Computed values

the aqueous equilibrium [MoO3F2(H2O)]²⁻ + HF ⇌ [MoO2F3(OH)]²⁻ + H2O; ωB97M-V/SMD//B3LYP-D4 with 12 explicit outer waters plus a DLPNO-CCSD(T) correction found without them (remark: not checked against measurements, and ωB97M-V/SMD's mean absolute error on binding constants is 1.8 log units); common logarithm of the reaction equilibrium constant at 25 °C: 0.3
single adatom of Co on Ru(0001) with one quarter of its top-layer sites taken by Si; PBEsol (remark: the added element's arrangement is assumed); nearest-neighbour distance to Ru at the saddle point for the most facile hop: 2.29 Å; adatom z coordinate at the saddle point of the easiest hop, with the clean surface's topmost atom at z = 0: 1.76 Å; QTAIM (Bader) charge at the saddle point of the lowest-barrier hop: 0.14 e; absolute value of the Hirshfeld-projected spin moment on the adatom, easiest-hop TS: 1.92 Bohr magnetons
HfZrO4 in P21, As on O's site, an ordered alloy, on the 2a site with 2 Zr + 1 Hf + 1 O neighbours at a mean 2.21 Å; r2SCAN with HSE06 band edges (remark: a charge may not be stable; such peaks were too low in GaN; this method missed its lab check on levels); PL band maximum ħω_max for radiative capture of a VBM hole in charge state -1: 2.40 eV
orthorhombic antipolar Hf0.5Zr0.5O2 (space group No. 61, Pbca) containing gadolinium on 6.25% of its cation sites and charge-balancing oxygen vacancies on 1.56% of its O sites, coherent with the (001) plane of the polar phase at -3% biaxial strain, in its own most stable orientation, one SQS supercell (Hf15Zr15Gd2O63); r2SCAN+rVV10 (remark: not checked against measurements); pseudocubic lattice parameter, shortest axis: 4.906 Å; pseudocubic lattice parameter bpc, with apc ≤ bpc ≤ cpc: 5.111 Å; length of the longest pseudocubic cell edge: 5.307 Å
diamond cubic Si, complex of arsenic on a lattice site and the carbon interstitial, charge 0, spin 1/2, about Cs symmetry, nucleus: Si with 3 Si at 2.31 to 2.37 Å and 1 As at 2.34 Å, 3.36 Å from the atom with the most spin, mean of 2 alike; HSE06 (remark: sensitive to the k-mesh); N↑ − N↓ in the atom's Voronoi cell: 0.039 electrons; s contribution to the site's PAW-sphere spin magnetisation: 0.004 electrons; Np↑ − Np↓ in the atom's PAW sphere: 0.017 electrons
SiClI2* → SiI2* + Cl* step on the Si-terminated IrSi(011) slab (axes b < a < c); optB88-vdW//rev-vdW-DF2 (remark: the same calculation in rev-vdW-DF2 missed its lab check; the saddle has no imaginary mode on a rigid slab); forward barrier Ea,fwd, referenced to the adsorbed reactant: 0.13 eV
SiO2(101) (α-cristobalite, 4.9 Si–CH3 nm⁻²), F atom (in C4F6; bonded to C; F-C 1.37 Å; one of 3 alike) of reacted hexafluorobutadiene (turned into C5H3F6 (with CH3 from the slab, on Si)), areal coverage of 0.61 per square nanometer; r2SCAN ΔSCF on r2SCAN+rVV10 geometries (remark: not checked against measurements; other products may be lower); ΔEb(F 1s) relative to the C-bound F site in an isolated C4F6 molecule (1.31 Å from its non-H neighbor): -2.74 eV; initial-state part of the F 1s shift (relative to F bonded to C in gaseous C4F6, 1.31 Å from its heavy neighbour): -1.87 eV; final-state (screening) part of the F 1s shift (relative to F bonded to C in gaseous C4F6, 1.31 Å from its heavy neighbour): -0.87 eV
amorphous In-Ga-Zn oxide (In:Ga:Zn = 1:1:4), O atom (neighbours Ga at 1.82 Å (which has 4 O), Ga at 1.87 Å (4 O), Zn at 2.02 Å (5 O)), defect-free, quenched sample 2, rearranged to a lower form, 1 eV broadening, energy scale calibrated to ZnO's measured peak; r2SCAN with half a core hole (remark: not checked against measurements; a learned potential made the glass); oxygen K-edge photoabsorption cross section at peak 1 of 4: 1.12 Mb; maximum cross-section σ_max of O K-edge absorption peak 2 of 4: 1.11 Mb; O K-edge XAS peak height (absolute cross section, 3rd of 4 peaks): 0.50 Mb; O K-edge absorption cross section at the 4th of 4 peaks: 0.52 Mb